{"compound": "monoclinic hafnium oxide", "system": "Se substituting for O, charge +3, spin 1/2, on the O site with 3 Hf at a mean 2.08 Å, about C1 symmetry, nucleus: O with 3 Hf at 2.07 to 2.16 Å, 2.53 Å from the atom with the most spin", "method": "HSE06", "remark": "this charge is never the stable one", "smallest-magnitude principal value of the ¹⁷O hyperfine tensor [MHz]": -18.5, "¹⁷O principal hyperfine coupling constant (middle by magnitude) [MHz]": -18.7, "largest-magnitude principal value of the ¹⁷O hyperfine tensor [MHz]": -73.1, "core-polarisation term of the isotropic ¹⁷O HFCC [MHz]": 15.1}
{"compound": "the reaction AlI3* → AlI2* + I* on Al-terminated γ-TiAl(110) precovered with 8.8 Cl per nm²", "system": "1.37 nm² cell", "method": "RPBE//rev-vdW-DF2", "remark": "the surface itself rearranges; the layer rearranges into a higher form than its reference, and a lower one may exist; the layer has a lower arrangement that the search missed; the search may have missed a lower arrangement of the layer; may include a further rebuilding of the surface; the layer is metastable", "ETS − EIS, with the adsorbed reactant as initial state [eV]": 0.44}
{"compound": "GaN(0001) with 3 F per 4 outermost Ga atoms", "system": "etch step *GaF2 + HF(g) → *GaF2-F + H (on 1 N) (HF splitting its H-F bond), periodic surface cell, 1.05 nm² in area", "method": "ωB97M-V//r²SCAN+rVV10", "remark": "not checked against measurements; the polar slab has an unscreened field", "reactant adsorption energy before reaction (negative means binding) [eV]": -1.16}
{"compound": "otherwise clean Si0.5Ge0.5(001)-2×1, strained to the lattice of Si (−2.0%)", "system": "reaction BCl* → B* + Cl* (decomposition of an adsorbed fragment; the group's Cl moves to a surface Ge atom that is bonded to its site) bridging neighbouring atoms of two dimers in one row (Si and Si), 2.36 nm² cell", "method": "r²SCAN+rVV10", "remark": "one random arrangement of the alloy; the reference surface relaxed to a lower form", "zero-point vibrational energy correction to the barrier height [eV]": -0.03}
{"compound": "H loss from cyclic C(CH2CH3)CH2CH2CH2CH* to cyclic C(CH2CH3)CH2CH2CHCH* and adsorbed H on Al-terminated NiAl(100)", "method": "RPBE//rev-vdW-DF2", "ETS − EIS, with the adsorbed reactant as initial state [eV]": 0.91, "ETS relative to the gas-phase reactant [eV]": 0.49}
{"compound": "α-cristobalite SiO2(101) with 4.9 single silanols per nm²", "system": "band of the skeletal bend at C bonded to three C and N (mixed with the skeletal bend at Mo bonded to three N and O; rock of CH3 bonded to C; one mode per cell) at the reacting site after the step O-H* + Mo(NtBu)2(NMe2)2 → O-Mo(NtBu)2(NMe2)* + HNMe2, 1.6 nm² cell", "method": "PBEsol", "remark": "such values missed their lab check in r2SCAN+rVV10; the product may have lower forms", "ν̃_harm [cm-1]": 448}
{"compound": "a-InGaZnO (In:Ga:Zn = 2:1:2)", "system": "Zn atom (bonded to 4 O; 3.69 Å from the defect) (the lower in coupling of 2 such) at an O vacancy (charge 0; the missing O was bonded to 1 In and 3 Zn; nearest metals Zn at 1.5 Å, In at 1.9 Å, Zn at 2.3 Å, Zn at 2.5 Å and Zn at 3.7 Å)", "method": "HSE06 on r²SCAN geometries", "remark": "such values missed their lab check; a learned potential made the glass", "⁶⁷Zn quadrupole coupling constant (C_Q) [MHz]": -25.4}
{"compound": "adsorbate reaction BF* + H* ⟶ HF* + B* on the (111) surface of platinum", "method": "r²SCAN+rVV10//rev-vdW-DF2", "remark": "not checked against measurements", "reaction energy for separately adsorbed reactants and products [eV]": 2.33}
{"compound": "wurtzite aluminum nitride", "system": "Ca-Hf pair (Ca_Al–Hf_Al), minimum-energy configuration at every charge state", "method": "r2SCAN", "remark": "not checked against measurements", "relaxation volume (charge state +1, electron reservoir at the VBM) [Å³]": 19.5, "defect relaxation volume in charge state +1 at EF = E_CBM [Å³]": 26.2, "strain derivative of the defect formation energy, dE_f/dε, for biaxial tension in the (001) plane, q = +1, EF at the VBM [meV/%]": -396, "strain sensitivity of the defect formation energy under [100] uniaxial tensile stress, signed minimum over orientations (q = +1, Fermi level at VBM) [meV/%]": -165, "max. dE_f/dε over orientations (uniaxial stress ∥ [100], tensile ε > 0, q = +1, EF = E_VBM) [meV/%]": -129}
{"compound": "SiMe3(NMe2) adsorbed on Ge(100)-(2×1), with one SH and one H on each dimer, and every SH on the same side of the row", "system": "intact molecule, surface coverage 0.78 nm^-2", "method": "RPBE-D3//r²SCAN+rVV10", "remark": "not checked against measurements; at best metastable, as a reacted form is lower in r2SCAN+rVV10", "adsorption energy (negative if bound) [eV]": -0.54}
{"compound": "the reaction Ru(dmpd)2* → Ru(dmpd)* + dmpd* on Ru(10-15) precovered with 5.9 NH per nm²", "system": "1.69 nm² cell, dmpd: 2,4-dimethylpentadienyl", "method": "optB88-vdW//rev-vdW-DF2", "remark": "the same calculation in rev-vdW-DF2 missed its lab check on clean surfaces' barriers; the layer rearranges into a higher form than its reference, and a lower one may exist; the search may have missed a lower arrangement of the layer; DFT didn't follow the whole path", "ETS − EIS, with the adsorbed reactant as initial state [eV]": 0.11, "ETS relative to the gas-phase reactant [eV]": -1.62}
{"compound": "Zn in bcc Mo (at the Σ3 (110) twist GB)", "system": "dopant on Mo site, 2.37 dopant atoms/nm²", "method": "r2SCAN", "closest Zn-Mo approach [Å]": 2.69, "QTAIM (Bader) atomic charge of the Zn solute [e]": -0.23, "expansion normal to the boundary relative to the clean boundary [Å]": -0.03}
{"compound": "diamond (carbon)", "system": "W at a substitutional site, relaxed off-site W configuration, +2 charge state", "method": "HSE06", "remark": "from a small supercell, whose images affect the defect strongly", "W–C distance for the 3 nearest C atoms among the neighbors of W and of its initial site [Å]": 1.81, "W–C stretching force constant for the 3 nearest C atoms among the neighbors of W and of its initial site [eV/Å²]": 42.8, "W–C distance (4th nearest C among the neighbors of W and of its original site) [Å]": 2.08, "W–C bond-stretching force constant (4th closest C atom among the neighbours of W and of its original site) [eV/Å²]": 12.9}
{"compound": "single Mo adatom on Ag-substituted Al(111) (Ag in 1/4 of the top layer)", "method": "r²SCAN+rVV10", "remark": "this method missed its lab check on metal adatoms; functionals disagree on its spin; the added element's arrangement is assumed; one such structure, met by chance", "ΔE_ads relative to the free atom, after incorporation into or rearrangement of the surface [eV]": -5.652}
{"compound": "bare Si(100), with buckled dimers (p(2×2))", "system": "C atom (bonded to H, 2 C and Pt; one of 2 alike) of intact adsorbed Pt(MeCp)Me3, coverage 0.85 per nm²", "method": "HSE06 ΔSCF on r²SCAN+rVV10 geometries", "remark": "its lab check passed, but had no case like this; partly dissociated, with a bond stretched by over 18%; at best metastable, as a reacted form is lower", "EB(C 1s) (adsorbate-free surface E_vac = 0, calibrated to one experimental line) [eV]": 289.79}
{"compound": "H interstitial in amorphous In-Hf-Zn-O (In:Hf:Zn = 3:1:2)", "system": "sample-averaged", "method": "DD-PBE0", "remark": "a learned potential made the glass; not checked against measurements", "conduction band minimum minus the (+1/-1) transition level from the lowest formation energy over sites in each charge state (only the hydride included for -1) [eV]": -0.31}
{"compound": "rhodium interstitial in amorphous Ga2O3", "system": "ensemble mean over amorphous models, lowest-energy site in each", "method": "r2SCAN", "remark": "not checked against measurements; a learned potential made the glass; charge or spin leaves the guest in some cells; inside a band", "(0/−) acceptor level above the valence band [eV]": 2.76}
{"compound": "pristine TiN(100)", "system": "ordered monolayer of the alcohol C4H10O (R-OH → RO* + ½ H2, R = butyl), molecules packed at 3.2 per nm², 2 to a cell", "method": "rev-vdW-DF2", "remark": "this kind of calculation missed its lab check; such changes were mostly too negative", "work function change upon coating [eV]": 0.03}
{"compound": "hexagonal lanthanum oxide", "system": "Y substituting for La, charge +1, spin 1/2, about C1 symmetry, nucleus: La with 7 O at 2.32 to 2.78 Å, 2.78 Å from the atom with the most spin", "method": "HSE06", "remark": "the isotropic part lacks core polarization", "¹³⁹La A-tensor principal component (smallest in magnitude) [MHz]": -11.1, "middle eigenvalue of the ¹³⁹La hyperfine interaction tensor (ordered by absolute value) [MHz]": -17.6, "largest-magnitude principal value of the ¹³⁹La hyperfine tensor [MHz]": -18.4}
{"compound": "single molybdenum adatom at the B-type step edge, with its triangular microfacet, on palladium (111)", "method": "transition-state theory on PBEsol", "remark": "the same calculation in r2SCAN+rVV10 missed its lab check on barriers; the adatom is metastable, as it's lower once it enters or rearranges the surface; a lower route may have been missed; the program warned about an electronic state; functionals disagree on its spin", "k_hop,down per path (T = 25 °C) [s⁻¹]": 7.6e-08, "k_hop,down per path (T = 100 °C) [s⁻¹]": 0.00075, "k_hop,down per path (T = 250 °C) [s⁻¹]": 27, "k_hop,down per path (T = 400 °C) [s⁻¹]": 9100}
{"compound": "zincblende aluminum arsenide", "space_group": "F-43m, no. 216", "system": "Si-vacancy pair (Si_Al–V_Al), minimum-energy configuration at every charge state", "method": "r2SCAN", "remark": "the spin is unsure; not checked against measurements", "(0/−) acceptor level above the valence band [eV]": 0.62, "rate of change with pressure of ET − EV for the (0/-1) level [meV/GPa]": -10, "rate of change with pressure of EC − ET for the (0/-1) level [meV/GPa]": -9}
{"compound": "MgO(111) surface after fluorination (13.1 F in bridging sites per nm²) and adsorption of 4.4 HF per nm²", "system": "periodic surface cell, 0.92 nm² in area", "method": "r²SCAN+rVV10", "remark": "a rebuilt layer, which a real surface needn't reach; from a provisional projection", "mean ICOHP per F–Mg bond for added F coordinated to 4 Mg and lying more than 0.6 Å below at least one of them [eV]": -1.04, "bond order (ICOBI) averaged over the bonds from added F to its Mg neighbours (4 bonded, one or more over 0.6 Å higher than the F)": 0.08}
{"compound": "reconstructed amorphous Al2O3 with F", "system": "recoil ejection of AlF from the surface, 1.11 nm² cell, 0 K, one simulation of a 18.28 eV kick along the outward normal to the whole AlF unit, which is anchored by 3 Al-O bonds and whose Al sits 1.40 Å below the top atom", "method": "r²SCAN molecular dynamics", "remark": "a learned potential made the glass", "atomic-sphere magnetic moment of the AlF group at t = 62.06 fs [μB]": 0.29, "atomic-sphere magnetic moment of the AlF group at t = 76.72 fs [μB]": 0.15}
{"compound": "amorphous InGaZnO4 with a low mass density of 5.24 g cm⁻³", "system": "O atom (of a hydroxyl; neighbours In at 2.02 Å (which has 4 O), In at 2.12 Å (5 O); H at 0.996 Å; 1.0 Å from the defect) at interstitial H (charge +1; as a hydroxyl; nearest metals Zn at 2.4 Å, In at 2.5 Å, In at 2.7 Å, In at 2.7 Å and Zn at 3.6 Å)", "method": "r²SCAN with a full core hole", "remark": "such values missed their lab check; a learned potential made the glass", "O K-edge absorption onset shift relative to the same atom without the defect [eV]": 1.90, "O K-edge XANES centroid shift (same atom, with defect minus without) [eV]": 0.98}